Simulation summary

## near-interface V_O, SiO2 on Si-strained Si0.5Ge0.5(001), 0.7 Å deep in the a-SiO2 layer measured from interface 2, bonded to 2 Si
HSE06 results
remark: one site in one model; one charge is only metastable; includes a wider rearrangement of the stack; the carrier is trapped on other atoms nearby; this method missed its lab check; includes rebonding
vertical charge transition level above the Si0.5Ge0.5 VBM (charge -1 → 0): 0.42 eV
structural relaxation energy after vertical charging, q = -1 to q = 0: 1.71 eV
configuration-coordinate difference ΔQ between the 0 and -1 charge states: 21.9 amu^½ Å

## Si vacancy near the interface of coherently strained Si0.5Ge0.5 on a Si(001) substrate, 0.7 Å from interface 1 on the Si0.5Ge0.5 side, at a site with 2 Ge and 2 Si nearest neighbours
HSE06 results
remark: one site in one model; this method missed its lab check
vertical charge transition level above the Si0.5Ge0.5 VBM (charge 0 → -1): 0.43 eV
structural relaxation energy after vertical charging, q = 0 to q = -1: 0.16 eV
vertical charge transition level above the Si0.5Ge0.5 VBM (charge -1 → 0): 0.13 eV
structural relaxation energy after vertical charging, q = -1 to q = 0: 0.15 eV
configuration-coordinate difference ΔQ between the 0 and -1 charge states: 2.9 amu^½ Å